Computed values

formula  symmetry  case  method  remark  result
LaNi3Ag2 intermetallic  Cmmm, no. 65  -  LDA (VWN)  -  density of states within about 0.2 eV of the Fermi energy 0.641 states/eV per atom
Zr5Li intermetallic  P4/mmm, no. 123  -  r²SCAN+SOC  -  density of states within about 0.2 eV of the Fermi energy 1.101 states/eV per atom
scandium hafnium nitride Sc2Hf3N4  P-3m1, no. 164  -  r²SCAN+rVV10  doubtful: the k-mesh, or the interpolation on it, may be too coarse  density of states within about 0.2 eV of the Fermi energy 0.279 states/eV per atom
A15 Nb3Ir  -  biaxial ε∥ = -0.5%, (001) plane  r²SCAN+SOC  -  density of states within about 0.2 eV of the Fermi energy 0.576 states/eV per atom; energy relative to the unstrained structure 1.397 meV per atom; average of the two in-plane principal stresses (tension taken as positive) -2.586 GPa
YScZnAg intermetallic  F-43m, no. 216  -  LDA (VWN)  -  density of states within about 0.2 eV of the Fermi energy 1.015 states/eV per atom; mean magnitude of the group velocity on the Fermi surface 3.114 10⁵ m/s
ordered Hf0.5Zr0.5Ag  P4mm, no. 99  -  vdW-DF3-opt2  -  density of states within about 0.2 eV of the Fermi energy 0.543 states/eV per atom; mean magnitude of the group velocity on the Fermi surface 4.774 10⁵ m/s
Ta3Ru  P4/mmm  -  TPSS  -  density of states within about 0.2 eV of the Fermi energy 0.426 states/eV per atom; mean magnitude of the group velocity on the Fermi surface 5.648 10⁵ m/s
Sc2Ag3 intermetallic  I4/mmm, no. 139  -  DFT (PBEsol)  -  density of states within about 0.2 eV of the Fermi energy 0.658 states/eV per atom; shear modulus (VRH average) 29.06 GPa; E_Hill 79.33 GPa; single-crystal elastic constant C11 111.9 GPa; single-crystal elastic constant C12 102.3 GPa; single-crystal elastic constant C13 78.97 GPa
TiCuAl4 intermetallic  P3m1, no. 156  -  DFT (PBEsol)  -  density of states within about 0.2 eV of the Fermi energy 0.658 states/eV per atom; shear modulus (VRH average) 34.16 GPa; E_Hill 91.70 GPa; single-crystal elastic constant C11 140.1 GPa; single-crystal elastic constant C12 70.15 GPa; single-crystal elastic constant C13 76.05 GPa
ZrNiZnAl  P-6m2  -  r²SCAN+rVV10  -  density of states within about 0.2 eV of the Fermi energy 0.304 states/eV per atom
AuInSn intermetallic  P6_3mc, no. 186  -  DFT (r2SCAN)  -  density of states within about 0.2 eV of the Fermi energy 0.438 states/eV per atom; free-carrier plasma energy averaged over all directions 7.079 eV; intraband plasma energy for polarisation parallel to the basal plane 7.387 eV; intraband plasma frequency ωp (E ∥ c) 6.419 eV; bulk resistivity × MFP, directional mean 10.46 10⁻¹⁶ Ω m²; ab-plane ρ × λ 9.900 10⁻¹⁶ Ω m²
TiWPtAl5 intermetallic  Pmm2, no. 25  -  DFT (PBEsol)  -  density of states within about 0.2 eV of the Fermi energy 0.556 states/eV per atom; shear modulus (VRH average) 82.73 GPa; E_Hill 209.6 GPa; Poisson's ratio νH in the Hill approximation 0.267; vL (polycrystal) 5.787 km s⁻¹; transverse acoustic velocity vT in polycrystalline form 3.263 km s⁻¹
CuO  P42/mmc  +1.5% biaxial strain in the (100) plane  LDA (VWN)  -  density of states within about 0.2 eV of the Fermi energy 0.570 states/eV per atom; mean magnitude of the group velocity on the Fermi surface 2.888 10⁵ m/s
NbF2Cl2  P2/c, no. 13  pressure: 4.5 GPa  r²SCAN+D3(BJ)  -  density of states within about 0.2 eV of the Fermi energy 0.928 states/eV per atom
yttrium iridium boride YIr3B2  P6/mmm, no. 191  -  PBEsol+SOC  -  density of states within about 0.2 eV of the Fermi energy 0.352 states/eV per atom
Ta3Cu intermetallic  P4/mmm, no. 123  -  DFT (PBEsol)  -  density of states within about 0.2 eV of the Fermi energy 0.944 states/eV per atom; mean magnitude of the group velocity on the Fermi surface 3.527 10⁵ m/s
MnCo intermetallic  Pm-3m, no. 221  -  HISS  -  density of states within about 0.2 eV of the Fermi energy 0.571 states/eV per atom; spin polarisation near the Fermi level -51.93 %; largest on-site spin moment 4.311 μ_B
Ti4Mg3 intermetallic  P6/mmm, no. 191  with the lattice vectors of Ti4Al3  DFT (PBEsol)  -  density of states within about 0.2 eV of the Fermi energy 1.423 states/eV per atom
NbCoGe  P63mc  -  DFT (PBEsol)  -  density of states within about 0.2 eV of the Fermi energy 0.269 states/eV per atom; shear modulus (VRH average) 98.58 GPa; E_Hill 252.2 GPa; single-crystal elastic constant C11 350.3 GPa; single-crystal elastic constant C12 153.7 GPa; single-crystal elastic constant C13 121.7 GPa
HfNb5Pd2 intermetallic  Immm, no. 71  biaxial ε∥ = +2%, (100) plane  OFR2  -  density of states within about 0.2 eV of the Fermi energy 1.069 states/eV per atom; energy relative to the unstrained structure 4.633 meV per atom; average of the two in-plane principal stresses (tension taken as positive) 2.416 GPa
Ir2Pt  Immm  -  r²SCAN+SOC  -  density of states within about 0.2 eV of the Fermi energy 1.161 states/eV per atom; mean magnitude of the group velocity on the Fermi surface 4.330 10⁵ m/s
NbV2SiC4  P3m1, no. 156  -  DFT-LDA  -  density of states within about 0.2 eV of the Fermi energy 0.640 states/eV per atom
BaCaMg intermetallic  I4mm, no. 107  with the lattice vectors of BaCaZn  r²SCAN+SOC  -  density of states within about 0.2 eV of the Fermi energy 1.053 states/eV per atom; mean magnitude of the group velocity on the Fermi surface 3.363 10⁵ m/s
tantalum niobium antimonide Ta2NbSb  P4_2/mmc, no. 131  -  SOGGA11  -  density of states within about 0.2 eV of the Fermi energy 0.526 states/eV per atom
titanium molybdenum niobium carbide TiMo2NbC4  Pmm2, no. 25  -  DFT-LDA  -  density of states within about 0.2 eV of the Fermi energy 0.414 states/eV per atom
iron thiochromite  C2/m, no. 12  -  DFT (PBEsol)  -  density of states within about 0.2 eV of the Fermi energy 0.657 states/eV per atom
Sc2PtAg  P4/mmm  -  TM  doubtful  density of states within about 0.2 eV of the Fermi energy 0.692 states/eV per atom
PdMn7 intermetallic  Fm-3m, no. 225  biaxial ε∥ = -2%, (001) plane  hybrid DFT (HSE06)  -  density of states within about 0.2 eV of the Fermi energy 0.395 states/eV per atom; spin polarisation near the Fermi level 37.37 %; largest on-site spin moment 3.553 μ_B
Si3CSn2  Imm2, no. 44  biaxial ε∥ = -0.75%, (100) plane  DFT (PBEsol)  -  density of states within about 0.2 eV of the Fermi energy 0.170 states/eV per atom; energy relative to the unstrained structure 0.792 meV per atom; average of the two in-plane principal stresses (tension taken as positive) -0.956 GPa
Y2LuGaO  P4/mmm  at 15 GPa  TASK  -  density of states within about 0.2 eV of the Fermi energy 0.435 states/eV per atom
Cs2MoBr5  P4/mmm  -  DFT (PBEsol)  not the ground state  density of states within about 0.2 eV of the Fermi energy 0.378 states/eV per atom; spin polarisation near the Fermi level 100 %; shear modulus (VRH average) 6.98 GPa; E_Hill 17.56 GPa; single-crystal elastic constant C11 19.09 GPa; single-crystal elastic constant C12 2.18 GPa
CrFe4Cu intermetallic  F-43m, no. 216  -  HSEsol  -  density of states within about 0.2 eV of the Fermi energy 0.529 states/eV per atom; spin polarisation near the Fermi level -45.02 %; largest on-site spin moment 3.841 μ_B